Computed values

formula	symmetry	functional	remark	formation energy per atom [eV per atom]	observed
cotunnite-type magnesium hydride	-	r2SCAN	-	-0.17	MgH2 (rutile type, P42/mnm): formation enthalpy = -74.5 kJ/mol (298 K)
Zn2SnGeO6	R3	HSE06	-	-1.59	-
W4S2TeSe5	Cm	rVV10	doubtful: it relaxed to a cell whose proportions differ from the given one's by over 8%	-0.49	-
CsRbHfBr6	I-4	LDA	doubtful: it includes the strain energy of another functional's geometry	-1.97	-
ScInN	R-3m	SevenNet-0 (machine-learned potential)	-	-0.98	-
AgInSeS	Pm	PET-OMat-S (machine-learned potential)	-	-0.37	-
Ti4RhPd	P4/mmm	mBEEF	-	-0.61	-
Cu5InTe	P4/mmm	optB86b-vdW	-	0.09	-
SrLuAuS3	Cmcm	MS1	doubtful: it includes the strain energy of another functional's geometry	-1.58	-
MnGaAl2	I4/mmm	LAK	doubtful: it includes the strain energy of another functional's geometry	-0.11	-
CaCu5	F-43m	PET-OMat-S (machine-learned potential)	-	-0.06	-
BaAgSi3	I4mm	PBEsol	-	-0.30	-
MgCu2SnTe3Se	Cm	vdW-DF3-opt1	-	-0.31	-
La4PAsSb2	P2/m	PET-OMAD-S (machine-learned potential)	-	-1.23	-
Ag2Al2S3Se	C2	PBEsol	-	-0.72	-
Lu2AgSn	Fm-3m	r²SCAN-L	-	-0.40	-